DFT results

HSE06 ΔSCF on r2SCAN+rVV10 geometries gives an S atom (in O2S; bonded to 2 O, and to O of the surface) of reacted SO2 (inserted into a surface Si-O bond) on SiO₂ (amorphous, 4.1 surface OH per nm²) (adsorbate coverage of 0.69 per nm²) (remark: its lab check passed, but had no case like this; one small patch, and a learned potential made the glass; the surface is metastable, as it has a lower form; other products may be lower) a S 2p3/2 core ionization energy (relative to the vacuum level of the surface with no adsorbate, calibrated using one experimental peak) of 174.39 eV.

scalar-relativistic CCSD(T) gives the indium–iridium neutral-atom pair in isolation (lowest-lying state found, central collision (b = 0), energy in the centre-of-mass frame) (remark: not checked against measurements) a closest-approach distance at 300 eV of 0.996 Å.

HISS gives V_O-Sn_Ga in indium gallium zinc oxide (InGaZnO₄) in P2/m (with an ordered cation distribution, O site with local environment 2 Ga + 2 Zn, mean neighbour distance 1.99 Å, net spin moment 0 μB when the charge is +3 and 1 μB when it is +2, in a metastable geometry when it is +3) (remark: one charge is never the lowest (negative U); the pair isn't bound at some charges; from an extrapolated curve; such barriers missed their lab check, and real ones can be far lower) a classical barrier to electron trapping by the defect in charge state +3, from configuration-coordinate curves of 0.12 eV.

harmonic transition-state theory on rev-vdW-DF2 gives the reaction Ru(acac)2* + H* → Ru(acac)* + Hacac* on Ru/Si-terminated CsCl-type RuSi(110) (Hacac: acetylacetone (enol), acac: acetylacetonate) (remark: this method missed its lab check on barriers; the surface itself rearranges; the barrier may be too low, as DFT didn't follow the whole path; DFT didn't follow the whole path) a log10 of the forward rate constant in s⁻¹ at 200 °C, per site at unit coverages of 0.3, a log10 of the forward rate constant in s⁻¹ at 300 °C, per site at unit coverages of 2.7, a log10 of the forward rate constant in s⁻¹ at 400 °C, per site at unit coverages of 4.3 and a log₁₀(k_−1/s⁻¹), reverse step, per site with θ = 1 for each reacting adsorbate, T = 300 °C of 8.2.

rev-vdW-DF2 predicts that NH₃-covered Si/Ti-terminated Ti₅Si₃(0001) (simulation cell of 1.44 nm² in the surface plane) (remark: the program warned about an electronic state) has a Φ(θ = 5.6 nm⁻²) of 2.25 eV and a mean atoms-in-molecules (Bader) net charge per adsorbate at 5.6 per square nanometre of -0.08 e.

PW6B95-D3(BJ)//ωB97X-D3(BJ) predicts that an intermediate in the gas-phase ligand-exchange reaction NiCl₂ + BH₃ → NiHCl + BH₂Cl (multiplicity = 3, bonds present: both old and new) (remark: not checked against measurements) has a relative enthalpy ΔH at 298 K (isolated reactants taken as zero) of -129.9 kJ mol⁻¹.

rev-vdW-DF2 gives gaseous Ta2Cl10 (from the crystal with space group C2/m, 3 formula units per primitive cell) a total dipole moment μ_tot of 0.00 D, a lowest harmonic frequency of 44 cm⁻¹ and an average Ta–Cl bond length of 2.383 Å.

rev-vdW-DF2//r2SCAN+rVV10 gives the etch step (*N)2(*NH)Hf(NH2) + HF(g) + H2O(g) → (*N)2(*NH)HfF + H2O(g) + NH3(g) (HF replacing NH2, with H2O as the proton's relay; Hf in place of the reacting Si atom; the site also has a dative bond to *NH) on β-Si3N4(0001) with 6.0 NH2 and 6.0 NH per nm² (1.50 nm² cell) (remark: not checked against measurements) an E(separated products) − E(separated reactants) of -1.34 eV, a reaction energy from separated reactants to adsorbed products of -2.20 eV and an energy required to desorb both gaseous products of 0.85 eV.

B2GP-PLYP-D3(BJ)//ωB97X-D3(BJ) predicts that the gas-phase dissociative ionization e⁻ + BCl2(SMe) → BCl(SMe) + Cl⁺ + 2 e⁻ (remark: not checked against measurements) has a reaction threshold energy from thermochemistry at 0 K of 17.88 eV.

r2SCAN meta-GGA predicts that S at the Ir(111)/TaN(0001) coincidence interface with Ta-terminated WC-type TaN (one impurity atom per 1.02 nm², near-coincidence match of 16:13 surface cells, in-plane rotation 13.9°, misfit accommodated by straining TaN 2.7% and 2.7%) (remark: not checked against measurements; an idealized interface, with no sites tried inside the TaN) has a ΔE_seg for the most stable segregation site, bulk Ir substitutional reference (negative = attractive) of -1.10 eV.

PBE0-D3(BJ) gives the gas-phase reaction TiEt(OMe)3 → TiH(OMe)3 + C2H4 (remark: not checked against measurements) an enthalpy of activation at 298 K (one step) of 156.6 kJ mol⁻¹ and a ΔS^‡ for one step at 298 K, 1 bar of -23 J/(mol K).

ωB97M-V//ωB97X-D3(BJ) predicts that the gas-phase dissociation MoCp2(OH)2⁻ (rearranged) → MoCp2(OH)⁻ + OH (remark: not checked against measurements; a ground state's spin is unsure) has a ΔE_diss(0 K) of 2.95 eV.

ωB97M-V/SMD//B3LYP-D4 with 12 explicit outer waters and a learned potential's vibrations predicts that the aqueous conversion of [InBr(H2O)5]²⁺ (octahedral, singlet) to [InBr(H2O)6]²⁺ (pentagonal bipyramidal, singlet) (balanced by liquid water) (remark: not checked against measurements; unsure by about 10 kJ/mol) has a Gibbs energy change under standard-state conditions at 25 °C of 19.0 kJ mol⁻¹.

r2SCAN + Landauer transport gives N at the asymmetric 70° grain boundary (10 -6 -4 1)/(8 -6 -2 -9) in hcp Ru (lowest arrangement found, 3.97 solute atoms per nm²) (remark: this method missed its lab check on pure metals' clean boundaries; the solute changed the boundary's structure; a lower structure may exist) a solute contribution to the specific grain boundary resistance of 0.084 fΩ m², an area-normalized resistance of 0.843 fΩ m², a mean electron reflectance with the (10 6̄ 4̄ 1) grain as the incident side of 54.3 %, a mean electron reflectance with the (8 6̄ 2̄ 9̄) grain as the incident side of 59.8 % and an area-normalised Landauer conductance, G/A of 0.6771 ×10¹⁵ S/m².

RPBE//rev-vdW-DF2 gives Co(CO)₃(NO)* → Co(CO)₃* + NO* on Si-terminated CoSi₂(111) (remark: the path may rise further; only an estimate, as no saddle converged) a transition-state energy relative to the gas-phase reactant of 1.01 eV.

rev-vdW-DF2 predicts that the band of the antisymmetric Si-H stretch of SiH3 bonded to Ge (2 modes per cell) at the reacting site after the step SiH4(g) → SiH3* + H* (at two bonded surface atoms (bare Ge and bare Ge)) on otherwise H-covered Ge(110) (1.4 nm² cell) (remark: the product may have lower forms) has an intensity-weighted mean harmonic frequency of 2157 cm⁻¹.

DD-r2SCAN predicts that a Taᵢ center in monoclinic hafnium(IV) oxide (total magnetic moment 0 μB for q = +3 and 1 μB for q = +2) (remark: the spin is unsure; a lower electronic state was found; such barriers missed their lab check, and real ones can be far lower) has a classical barrier to electron trapping by the defect in charge state +3, from configuration-coordinate curves of 1.05 eV and an electron capture barrier from Marcus theory (initial charge state +3) of 0.80 eV.

optB88-vdW//rev-vdW-DF2 predicts that adsorbed cyclic CH₂CH₂CH₂CHCH on the Al₃Sc(111) surface exposing both Al and Sc (remark: the same calculation in rev-vdW-DF2 missed its lab check) has a binding energy to the surface (negative if bound) of -0.87 eV and a formation energy ΔEf with respect to gaseous CH₄ and H₂ of 3.93 eV.

r2SCAN meta-GGA predicts that the recoil ejection of SiF from the surface of Si(111), with one H on each top Si atom, then modified (added HF: 0.9 per nm²) (kick along the outward normal to the group SiF as a whole, which has 3 Si-Si bonds to the surface and whose Si lies 1.63 Å below the highest atom, 1.15 nm² cell at 0 K) (remark: this method missed its lab check on differences between elements' cohesive energies) has an energy cost of removing a neutral SiF group with both fragment and surface held rigid of 6.59 eV.

PBE0-D3(BJ)/SMD//B3LYP-D4 gives HF + SiF(NHSiH₃)₃ → SiF₂(NHSiH₃)₂ + SiH₃(NH₂) (in water) (un-ionized molecules at 1 M in pure water, without explicit solvation) (remark: checked against only a few measurements; the continuum hydrates HF too weakly) a ΔrG(25 °C) of -61.6 kJ mol⁻¹.

DFT-LDA predicts that P21/c HfO₂ with 18.8% of the cations replaced by Ti (σ = 0, single SQS configuration, Hf₂₆Ti₆O₆₄) (remark: not checked against measurements) has an average high-frequency dielectric constant ε∞ of 5.41.

HSE06 hybrid DFT gives Hᵢ-V_Ga in gallium mononitride (GaN) (charge 0, spin 1, about Cs symmetry, nucleus: Ga with 4 N at 1.88 to 1.99 Å, 3.29 Å from the atom with the most spin, mean of 2 alike) (remark: the isotropic part lacks core polarization) a gallium-69 hyperfine parameter along the principal axis of weakest coupling of -8.70 MHz, an intermediate-magnitude principal value of the ⁶⁹Ga hyperfine tensor of -9.12 MHz and a gallium-69 hyperfine parameter along the principal axis of strongest coupling of -9.62 MHz.

LAK + Boltzmann transport with a constant relaxation time gives ZrBeSi in P6₃/mmc (structure optimized with r2SCAN) (remark: the same calculation in r2SCAN missed its lab check on Hall coefficients for a constant mean free path) an ordinary low-field Hall coefficient RH for B ∥ a at 295 K (negative for electrons) of -10.0 ×10⁻¹⁰ m³/C, an ordinary weak-field Hall coefficient at 295 K with the field along the c axis (negative for electron-like carriers) of -44.0 ×10⁻¹⁰ m³/C and an ordinary Hall coefficient R0 in the weak-field limit at 295 K, averaged over directions (negative for electron-like carriers) of -21.3 ×10⁻¹⁰ m³/C.

ωB97M-V/SMD//B3LYP-D4 gives Si-C bond scission in Si(OSiH₃)₃-CH₃ (low-k SiCOH cluster model) by aqueous OH⁻ in the presence of N(CH₃)₄⁺ (3 additional explicit water molecules, 1 M preassociated etchant, associative pathway) (remark: this method missed its lab check) an electronic energy of the pre-reaction complex with respect to the separated reactants of -36.3 kJ mol⁻¹, an electronic energy of TS1 (Si–O bond formation) relative to the isolated reactants of -24.0 kJ mol⁻¹, a ΔEel(separated reactants → intermediate adduct) of -70.3 kJ mol⁻¹, a ΔE(TS2, Si–C cleavage + H transfer) vs. separated reactants of 58.5 kJ mol⁻¹ and an Eel(product complex) − Eel(separated reactants) of -168.9 kJ mol⁻¹.